According to DFT (r2SCAN), CeNi2Ge2 [I4/mmm] has a reflectance (λ = 450 nm) of 37 %, a reflectance (λ = 550 nm) of 37 %, a reflectance (λ = 633 nm) of 51 % and a reflectance (λ = 650 nm) of 52 %.
At the DFT (r2SCAN) level, In2Au4Mg2Ba3 [P-3m1] shows a reflectance (λ = 450 nm) of 61 %, a reflectance (λ = 550 nm) of 67 %, a reflectance (λ = 633 nm) of 62 % and a reflectance (λ = 650 nm) of 62 %.
According to DFT (r2SCAN), InMg2Sr [P4/nmm] has a reflectance (λ = 450 nm) of 68 %, a reflectance (λ = 550 nm) of 72 %, a reflectance (λ = 633 nm) of 64 % and a reflectance (λ = 650 nm) of 64 %.
According to DFT (r2SCAN), Zn2MgY3 [P4/mmm] has a reflectance (λ = 450 nm) of 48 %, a reflectance (λ = 550 nm) of 53 %, a reflectance (λ = 633 nm) of 54 % and a reflectance (λ = 650 nm) of 55 %.
At the DFT (r2SCAN) level, Sc6P5 [C2/m] shows a reflectance (λ = 450 nm) of 43 %, a reflectance (λ = 550 nm) of 43 %, a reflectance (λ = 633 nm) of 42 % and a reflectance (λ = 650 nm) of 41 %.
At the r2SCAN+rVV10 level, AgTl2Cs3Br9 [P-3m1] shows a reflectance (λ = 450 nm) of 8 %, a reflectance (λ = 550 nm) of 22 %, a reflectance (λ = 633 nm) of 23 % and a reflectance (λ = 650 nm) of 23 %.
At the DFT (r2SCAN) level, SnCu6Pd [P-6m2] shows a reflectance (λ = 450 nm) of 61 %, a reflectance (λ = 550 nm) of 71 %, a reflectance (λ = 633 nm) of 74 % and a reflectance (λ = 650 nm) of 74 %.
At the DFT (r2SCAN) level, NbZr2Ca3N6 [C2/m] shows a reflectance (λ = 450 nm) of 34 %, a reflectance (λ = 550 nm) of 24 %, a reflectance (λ = 633 nm) of 18 % and a reflectance (λ = 650 nm) of 17 %.
According to r2SCAN+rVV10, Bi3Pd4CaSr2 [P-4m2] has a reflectance (λ = 450 nm) of 39 %, a reflectance (λ = 550 nm) of 41 %, a reflectance (λ = 633 nm) of 50 % and a reflectance (λ = 650 nm) of 50 %.
At the DFT (r2SCAN) level, Hf4IrCu [P4/mmm] shows a reflectance (λ = 450 nm) of 50 %, a reflectance (λ = 550 nm) of 51 %, a reflectance (λ = 633 nm) of 51 % and a reflectance (λ = 650 nm) of 51 %.
According to DFT (r2SCAN), Ga2Zn2Au2Sc [R-3m] has a reflectance (λ = 450 nm) of 49 %, a reflectance (λ = 550 nm) of 50 %, a reflectance (λ = 633 nm) of 57 % and a reflectance (λ = 650 nm) of 58 %.
At the DFT (r2SCAN) level, PdNiSi2 [Pmc21] shows a reflectance (λ = 450 nm) of 49 %, a reflectance (λ = 550 nm) of 49 %, a reflectance (λ = 633 nm) of 48 % and a reflectance (λ = 650 nm) of 47 %.
At the DFT (r2SCAN) level, Ga2Zn7Ag3 [P2/m] shows a reflectance (λ = 450 nm) of 81 %, a reflectance (λ = 550 nm) of 79 %, a reflectance (λ = 633 nm) of 80 % and a reflectance (λ = 650 nm) of 80 %.
At the DFT (r2SCAN) level, Rh2FeZr3 [P4/mmm] shows a reflectance (λ = 450 nm) of 44 %, a reflectance (λ = 550 nm) of 49 %, a reflectance (λ = 633 nm) of 53 % and a reflectance (λ = 650 nm) of 53 %.
At the DFT (r2SCAN) level, Cu4CsS3 [P4/mmm] shows a reflectance (λ = 450 nm) of 19 %, a reflectance (λ = 550 nm) of 24 %, a reflectance (λ = 633 nm) of 17 % and a reflectance (λ = 650 nm) of 15 %.
According to DFT (r2SCAN), hexagonal tungsten carbide has a reflectance (λ = 450 nm) of 48 %, a reflectance (λ = 550 nm) of 44 %, a reflectance (λ = 633 nm) of 43 % and a reflectance (λ = 650 nm) of 43 %.
At the DFT (r2SCAN) level, Ba2Mg3Cd [P63/mmc] shows a reflectance (λ = 450 nm) of 58 %, a reflectance (λ = 550 nm) of 59 %, a reflectance (λ = 633 nm) of 67 % and a reflectance (λ = 650 nm) of 68 %.
At the DFT (r2SCAN) level, Bi4Pt3Rh [P2/m] shows a reflectance (λ = 450 nm) of 58 %, a reflectance (λ = 550 nm) of 65 %, a reflectance (λ = 633 nm) of 70 % and a reflectance (λ = 650 nm) of 71 %.
According to DFT (r2SCAN), Rh2Mg3Ba [Cmcm] has a reflectance (λ = 450 nm) of 52 %, a reflectance (λ = 550 nm) of 60 %, a reflectance (λ = 633 nm) of 60 % and a reflectance (λ = 650 nm) of 59 %.
According to DFT (r2SCAN), yttrium barium copper oxide (Ba2YCu3O7) [Pmmm] has a reflectance (λ = 450 nm) of 18 %, a reflectance (λ = 550 nm) of 18 %, a reflectance (λ = 633 nm) of 23 % and a reflectance (λ = 650 nm) of 25 %.
At the DFT (r2SCAN) level, Zr6RuSi2 [P-62m] shows a reflectance (λ = 450 nm) of 51 %, a reflectance (λ = 550 nm) of 52 %, a reflectance (λ = 633 nm) of 54 % and a reflectance (λ = 650 nm) of 56 %.
At the DFT (r2SCAN) level, Au2Mg5Sr [Immm] shows a reflectance (λ = 450 nm) of 71 %, a reflectance (λ = 550 nm) of 75 %, a reflectance (λ = 633 nm) of 74 % and a reflectance (λ = 650 nm) of 74 %.
At the DFT (r2SCAN) level, Ga3RhNi2Ti3 [P-62m] shows a reflectance (λ = 450 nm) of 52 %, a reflectance (λ = 550 nm) of 56 %, a reflectance (λ = 633 nm) of 56 % and a reflectance (λ = 650 nm) of 56 %.
According to DFT (r2SCAN), SnAg2Pd9 [P4/mmm] has a reflectance (λ = 450 nm) of 58 %, a reflectance (λ = 550 nm) of 61 %, a reflectance (λ = 633 nm) of 67 % and a reflectance (λ = 650 nm) of 67 %.